{"formula": "ordered Na₀.₅Li₀.₅Te", "sg": "P6₃/mmc", "case": "pressurized to 1.5 GPa", "xc": "rSCAN", "volume [A^3/atom]": 28}
{"formula": "WSnTe4", "case": "sheet", "xc": "DFT-PBEsol", "vacuum work function [eV]": 4.8}
{"formula": "europium lead sulfide EuPbS₂", "sg": "R3̄m", "case": "ε_biax = -4.5% in the (0001) plane", "xc": "DFT (r2SCAN)", "maximum local spin moment [Bohr magnetons]": 6.524}
{"formula": "CoCuSn₂ intermetallic", "sg": "P6̄m2", "xc": "DFT-PBEsol", "theoretical energy gap [eV]": 0.0}
{"formula": "tungsten molybdenum nitride WMo₅N₆", "sg": "C2/m", "case": "sheared by +3.38% between the [100] and [001] axes", "xc": "WC", "density of states N(E) averaged over approximately EF ± 0.4 eV [states/eV per atom]": 0.485}
{"formula": "SnSSe", "case": "sheet", "xc": "hybrid DFT (HSE06)", "theoretical direct band gap [eV]": 2.201}
{"formula": "PbS₂O₅", "sg": "P2₁/c", "case": "ε_biax = +2% in the (001) plane", "xc": "PET-OMat-S (machine-learned potential)", "volume [A^3/atom]": 18}
{"formula": "Mn₃Pt intermetallic", "sg": "P4̄m2", "case": "-2.25% biaxial strain in (001), no Poisson relaxation", "xc": "DFT-PBEsol", "⟨dNN⟩ [angstrom]": 2.531, "smallest first-neighbour distance of manganese [angstrom]": 2.530, "longest Mn–neighbour distance in the first coordination sphere [angstrom]": 2.643}
{"formula": "LaSi₂TaO₈", "sg": "I4̄m2", "case": "pressurized to 5 GPa", "xc": "HSE03", "theoretical direct band gap [eV]": 4.630}
{"formula": "BaCa2Ti3O9", "sg": "Cmmm", "xc": "rigid-ion Morse (force field)", "volume [A^3/atom]": 12}
{"formula": "CdSn₂SeTe₂", "sg": "P3m1", "case": "with the lattice vectors of Sn₂GeSeTe₂", "xc": "DFT-PBE", "⟨dNN⟩ [angstrom]": 2.998, "average distance from the Cd site to its 6 nearest neighbors [angstrom]": 3.021}
{"formula": "AuCu₆ intermetallic", "sg": "R3̄m", "xc": "GFN1-xTB (tight binding)", "frequency of the lowest Γ-point optical mode (negative values denote imaginary frequencies) [cm-1]": 25.40}
{"formula": "ordered InSe₀.₇₅S₀.₂₅", "sg": "P3m1", "xc": "PET-OMat-S+D3(BJ) (machine-learned potential)", "E_f [eV/atom]": -0.5}
{"formula": "Li₅PS₄Cl₂", "sg": "Amm2", "case": "ε_biax = +1% in the (001) plane", "xc": "DFT-PBEsol", "strain energy Es [meV/atom]": 0.672, "average of the two in-plane principal stresses (tension taken as positive) [GPa]": 0.648}
{"formula": "copper aluminum ditelluride (CuAlTe₂)", "sg": "P3m1", "case": "ε_biax = +1% in the (0001) plane", "xc": "PET-MAD-S 1.6+D3(BJ) (machine-learned potential)", "remark": "without LO-TO splitting", "ω_max(Γ) [cm-1]": 376}
{"formula": "Sr₃SiSe", "sg": "P3m1", "xc": "DFT-PBE", "E_f [eV/atom]": -0.8}